Calculated properties

rhombohedral YZr4AlC4 (R3m) | DFT-r2SCAN | E_f: -0.80 eV/atom